Calculated properties

NiAs-type MgS (P6_3/mmc, #194) by r2SCAN+rVV10 => shear modulus μ 50 GPa, Young's modulus E 125 GPa
Ba2ZnS3 (Pnma, #62) by r²SCAN => shear modulus μ 27 GPa, Young's modulus E 68 GPa
Cu3GeH (Pm-3m) by r2SCAN+rVV10 => shear modulus μ 35 GPa, Young's modulus E 97 GPa
ZnInAsSe (R3m, #160) by r²SCAN => shear modulus μ 28 GPa, Young's modulus E 72 GPa
Tl2PbO4 (Fd-3m, #227) by r²SCAN => shear modulus μ 18 GPa, Young's modulus E 52 GPa
Ho2Te3 (Fddd, #70) by r²SCAN => shear modulus μ 23 GPa, Young's modulus E 58 GPa
TbBr (R-3m, #166) by r2SCAN+D4 => shear modulus μ 14 GPa, Young's modulus E 36 GPa
YBiO3 (R3c, #161) by r2SCAN+rVV10 => shear modulus μ 22 GPa, Young's modulus E 59 GPa
Mn3Fe4(PO4)6 (P-1, #2) by r2SCAN+U => shear modulus μ 35.6 GPa, Young's modulus E 94.8 GPa
Bi2NiO6 (P4_2/mnm, #136) by r2SCAN+U => shear modulus μ 67 GPa, Young's modulus E 175 GPa
Y2Nb2C3 (C2/m, #12) by r²SCAN => shear modulus μ 109 GPa, Young's modulus E 264 GPa
MgZr2N3 (Immm) by r²SCAN => shear modulus μ 162 GPa, Young's modulus E 392 GPa
Fe2Co3Ge (P-3m1, #164) by r²SCAN => shear modulus μ 108 GPa, Young's modulus E 276 GPa
YAu3Ga2 (C2/m, #12) by r²SCAN => shear modulus μ 32 GPa, Young's modulus E 88 GPa
YTa2N4 (Cmcm, #63) by r²SCAN => shear modulus μ 165 GPa, Young's modulus E 410 GPa
chalcopyrite ZnGeSb2 (I-42d, #122) by r2SCAN+rVV10 => shear modulus μ 32 GPa, Young's modulus E 81 GPa